## HfFeCoGa (F-43m, no. 216), Ge_Ga defect, 1 out of 8
r2SCAN+rVV10+SOC results
remark: doubtful: it includes the strain energy of another functional's geometry
energy of substitution: 0.27 eV

## BaPtZn (P63/mmc), Sr substituting for Ba, 1 in 8
PET-OMat-S (machine-learned potential) results
energy of substitution: -0.13 eV

## L12 CrPt3, In_Cr defect, 1 out of 8
BLYP results
remark: doubtful: it includes the strain energy of another functional's geometry
energy of substitution: 0.14 eV

## SnS2 (R-3m), Ag substituting for Sn (site 1 of 2), 1 in 12
r2SCAN+rVV10 results
energy of substitution: 2.95 eV

## Ge3Bi2S6 (Cm, no. 8), Cl_S defect (site 3 of 6), 1 out of 18
DFT-LDA results
remark: doubtful: it includes the strain energy of another functional's geometry
energy of substitution: -0.08 eV

## orthorhombic MnAl6, Cd_Mn defect, 1 out of 6
TPSS results
remark: doubtful: it includes the strain energy of another functional's geometry
energy of substitution: 3.18 eV

## PtSi3P2 (P1, no. 1), Ga_Si defect (site 3 of 6), 1 out of 24
MACE-MPA-0 (machine-learned potential) results
energy of substitution: 0.21 eV

## LiNbO3-type ZnTiO3 (R3c), Ir substituting for Ti, 1 in 8
MACE-MPA-0 (machine-learned potential) results
energy of substitution: 7.65 eV

## C15 TaV2 (Fd-3m, no. 227), Cd_Ta defect, 1 out of 8
MACE-MPA-0 (machine-learned potential) results
energy of substitution: 1.75 eV

## famatinite Cu3SbS4, Ag_Sb defect, 1 out of 4
HSE06 hybrid DFT results
energy of substitution: 2.84 eV

## antiperovskite Ba3SnO (Pm-3m), S substituting for Sn, 1 in 7
HSE06 hybrid DFT results
energy of substitution: -0.25 eV

## Cs3KS2 (P-4m2, no. 115), O_S defect, 1 out of 8
MACE-MPA-0+D3(BJ) (machine-learned potential) results
energy of substitution: 0.21 eV

## Cu2CdO4 (I41/a, no. 88), Al_Cd defect, 1 out of 4
WC results
remark: doubtful: it includes the strain energy of another functional's geometry
energy of substitution: -3.52 eV

## GeSi5C2 (P3m1, no. 156), N_C defect (next to 4 Si), 1 out of 8
r2SCAN meta-GGA results
energy of substitution: 0.05 eV

## Cd3AsI3 (Pm), Ge substituting for As, 1 in 4
r2SCAN meta-GGA results
energy of substitution: 1.83 eV

## fergusonite YNbO4 (C2/c, no. 15), Hf_Nb defect, 1 out of 4
r2SCAN+rVV10 results
remark: doubtful: it includes the strain energy of another functional's geometry
energy of substitution: 0.88 eV

## Ca2RhIr3Sn4 (C222, no. 21), Pb_Sn defect (site 2 of 3), 1 out of 12
PET-OMat-S (machine-learned potential) results
energy of substitution: 1.04 eV

## MgLaPt4Al2 (R-3m, no. 166), Cd_Al defect, 1 out of 8
MACE-MPA-0 (machine-learned potential) results
energy of substitution: 1.41 eV

## δ-Pd2Al3 (P-3m1, no. 164), As_Al defect (11-fold site), 1 out of 27
HSE06 hybrid DFT results
energy of substitution: 1.17 eV

## FeIr5 (P4/mmm, no. 123), Mn_Fe defect, 1 out of 8
MACE-MPA-0 (machine-learned potential) results
energy of substitution: -0.38 eV

## Al2C (P63/mmc, no. 194), Hg_Al defect, 1 out of 36
PET-OMat-S (machine-learned potential) results
energy of substitution: 2.21 eV

## NbMoSi2C4 (P3m1), Al substituting for Mo, 1 in 4
MS-PBEl results
remark: doubtful: it includes the strain energy of another functional's geometry
energy of substitution: -1.49 eV

## ZrPdIn5 (P4/mmm, no. 123), Cu_Pd defect, 1 out of 4
DFT (PBEsol) results
energy of substitution: 1.47 eV

## CoNi7Si2Ge2 (Pm, no. 6), Al_Ni defect (next to 1 Co, 1 Ge, 7 Ni and 4 Si), 1 out of 14
DFT-LDA results
remark: doubtful: it includes the strain energy of another functional's geometry
energy of substitution: 0.82 eV